Calculated properties

α-cristobalite SiO2(101) with 4.9 single silanols per nm², band of the O-H stretch of weakly hydrogen-bonded OH bonded to Si (the lower in wavenumber of 2 such; one mode per cell) at the reacting site before the step Hf-O-H* + HfCl4 → Hf-O-HfCl3* + HCl (earlier: HfCl4 binds at O-H and loses Cl as HCl, then H2O replaces the grafted group's Cl with OH, releasing HCl (three times)), 1.6 nm² cell by rev-vdW-DF2 → average length of the stretching bonds 0.981 Å